compound & space group & case & functional & remark & result \\
\hline
amorphous InGaZnO$_4$ surface with 6.9 OH groups per nm² & - & band of the C-C stretch of CH3 bonded to C (mixed with the O-C stretch of CH bonded to two C and O; the lower in wavenumber of 2 such; one mode per cell) at the reacting site after the step O-AlMe(OiPr)* + H2O → O-Al(OH)(OiPr)* + CH4 (earlier: AlMe2(OiPr) monomer binds at O-H and loses Me as CH4), slab model with a cell area of 1.2 nm² & DFT (PBEsol) & not checked against measurements; one small patch, and a learned potential made the glass; the product may have lower forms; rough, from few k-points & infrared intensity (per cell, summed over both in-plane directions) 34 km/mol \\
wurtzite AlN with Ca on 8.33% of the cation sites and Hf on 8.33% of the cation sites & - & (0001) film at +1% biaxial strain, one quasi-random Al40Ca4Hf4N48 cell, uniform polarization reversal through the layered hexagonal structure & r2SCAN+rVV10 & this method missed its lab check; real films switch at far lower fields & intrinsic coercive field from the path's steepest slope (forward) 27.6 MV/cm; intrinsic coercive field from the path's steepest slope (backward) 26.2 MV/cm \\
perovskite (BaTiO$_3$)_8 containing 1 Ba-site Na and 1 Ti-site Ta & - & a single stress-free quasirandom cell with Cm symmetry, pseudocubic lattice constants a ≤ b ≤ c & PBEsol on r2SCAN+rVV10 geometries & this method missed its lab check & optical permittivity along a 5.83; optical permittivity along b 5.83; optical permittivity along c 5.80 \\
COOH on EtCp-precovered Rh(211) (1.7 EtCp/nm²) & - & periodic surface cell of 1.78 square nanometres & r2SCAN+rVV10//rev-vdW-DF2 & the same calculation in rev-vdW-DF2 missed its lab check on clean surfaces; the slab's lower magnetic state isn't used; the clean surface's cell may differ in width & change in adsorption energy from the clean surface (positive if weaker) -0.14 eV \\
amorphous ternary oxide containing indium and zinc in a mole ratio of 2 to 1 & - & Zn atom (bonded to 6 O; to 5 O without the defect; 2.62 Å from the defect) at interstitial H (charge -1; as a hydroxyl; nearest metals Zn at 2.4 Å, Zn at 2.5 Å, Zn at 2.5 Å, Zn at 2.6 Å and In at 3.0 Å) & DFT (r2SCAN) & not checked against measurements; a learned potential made the glass; it may ionize in a larger cell; metals trap two of the electrons, and in HSE06 such forms are almost never as stable as charge +1; without the cell's charged background, about 0.2 eV higher per unit of positive charge; with the core hole its sign may differ & initial-state Zn 1s binding-energy shift (relative to its element's mean in the defect-free film) -0.47 eV; initial-state Zn 1s binding-energy shift (relative to the same atom without the defect) -0.34 eV \\
a bilayer of GaSe-type GaInTe2 (Te-Ga-In-Te from the bottom) on GaSe-type GaInTe2 (Te-In-Ga-Te from the bottom) in AbbA BccB stacking & - & sites lettered from the bottom, anions in capitals & rev-vdW-DF2 & not checked against measurements & electrostatic potential step (vacuum above minus below) -57.5 mV; interlayer shear mode of rigid layers 12.9 cm-1; interlayer breathing mode of rigid layers 20.6 cm-1; mean electrostatic potential at the upper layer's atoms minus the lower's -59.3 mV \\
surface reaction Zn(acac)(ads) → Zn(ads) + acac(ads) on Pt(111) & - & acac: acetylacetonate & optB88-vdW//rev-vdW-DF2 & this method puts whole depositions too far uphill & reaction energy (each species adsorbed separately) 0.89 eV \\
gas-phase ligand exchange Ta((CH3)3CN)(N(CH3)2)3 + SiH2Cl2 → TaH((CH3)3CN)(N(CH3)2)2 + SiHCl2N(CH3)2 & - & - & ωB97X-D3(BJ) & - & Ta-N distance (reacting bond in the first reactant) 2.00 Å; Ta-N Mayer bond order (reacting bond in the first reactant) 1.06; Hirshfeld charge on the Ta in the first reactant 0.67 e; Si-H distance (reacting bond in the second reactant) 1.47 Å; Si-H Mayer bond order (reacting bond in the second reactant) 0.94; Hirshfeld charge on the Si in the second reactant 0.35 e \\
aqueous oxidation of the Si-B bond of SiH2(OH)-BH3⁻ (a cluster model of boron-doped silicon) by H2O2 with HF & - & 3 more explicit waters, c(etchant) = 1 mol/L, etchant preassembled, oxidation in one step & ωB97M-V/C-PCM//B3LYP-D4 & this method missed its lab check; probably too high, as this functional overestimates saddles with a long O-O bond & Gibbs energy of the transition state relative to the separated reactants (Si-O forms, B-O forms, Si-B breaks, O-O breaks and H transfer, 25 °C) 124.5 kJ/mol \\
monoclinic ZrO$_2$ & P2$_1$/c & substitutional Cl on the O site complexed with substitutional Ta on the Zr site (Cl$_\text{O}$–Ta$_\text{Zr}$), charge -1, spin 1/2, on the O site with 3 Zr at a mean 2.09 Å, about C1 symmetry, nucleus: Zr with 7 O at 2.07 to 2.30 Å, 3.39 Å from the atom with the most spin & hybrid DFT (HSE06) & hardly checked against measurements for such a metal; this charge is never the stable one; the isotropic part lacks core polarization & axial ⁹¹Zr hyperfine coupling b (A∥ = a + 2b) 0.58 MHz \\
single Pd atom adsorbed on Cu(110) & - & - & r2SCAN+rVV10 & this method missed its lab check on metal adatoms & adsorption energy from the free atom (negative if bound) -4.371 eV \\
α-cristobalite SiO$_2$(101) surface with 4.9 single silanol groups/nm² & - & reaction B-O-H* + TiCl4 → B-O-TiCl3* + HCl (next cycle's ligand exchange; following O-H* + BCl3 → O-BCl2* + HCl and then O-BCl2* + H2O → O-BCl(OH)* + HCl and then O-BCl(OH)* + H2O → O-B(OH)2* + HCl; the grafted B is bonded to one O of the surface), computational cell spanning 1.63 nm^2 & r2SCAN+rVV10 & - & highest occupied level of the slab (after the step, with any gaseous product gone, relative to vacuum) -8.04 eV; lowest unoccupied level of the slab (after the step, with any gaseous product gone, relative to vacuum) -4.50 eV; change in the cell's outward dipole (after the step, with any gaseous product gone, from the surface before the step) -0.42 e Å \\
cubic Y2O3 & Ia-3 & Ir on Y's site, on the 8a site with 6 O neighbours at a mean 2.28 Å & DD-RSH-CAM & this charge state isn't settled & distance from the Ir atom to its nearest neighbour, O (charge -4) 2.05 Å; displacement of the Ir atom from the lattice site (charge -4) 1.43 Å \\
Si(111):H (1 H per top Si) & - & etch step (*Si)2SiI2 + HI(g) → (*Si)SiI3 + *SiH (HI breaking the Si-Si back bond; once the site has reacted with 1 HI), lateral cell size: 1.15 nm² & HSE06-D3(BJ)//r2SCAN+rVV10 & its k-points omit Γ, so the gap may be too wide & theoretical gap of the thin slab with its surface states (before the step) 1.89 eV; highest occupied level of the slab (before the step, relative to vacuum) -5.62 eV; lowest unoccupied level of the slab (before the step, relative to vacuum) -3.73 eV \\
amorphous In-Ga oxide (In:Ga = 3:1) & - & O atom (bonded to 3 In and 1 Ga; 2.46 Å from the defect) at an O vacancy (charge 0; the missing O was bonded to 2 In and 2 Ga; nearest metals Ga at 1.5 Å, Ga at 1.7 Å, In at 2.5 Å, In at 2.7 Å and In at 3.6 Å) & HSE06 on r2SCAN geometries & such values missed their lab check; a learned potential made the glass & quadrupole coupling C_Q of ¹⁷O -2.14 MHz \\
reaction SiH3N(CH3)2* → N(CH3)2* + SiH3* on Ni-terminated δ-Ni2Si(100) (axes b < a < c) precovered with 2.9 CH2CHCH2 per nm² & - & periodic surface cell of 1.05 square nanometres & optB88-vdW//rev-vdW-DF2 & the same calculation in rev-vdW-DF2 missed its lab check on clean surfaces' barriers; the layer rearranges into a higher form than its reference, and a lower one may exist; it may split as it lands; the barrier may be too high, as the path starts above the reactants' lowest state & activation barrier from the adsorbed reactant 1.03 eV \\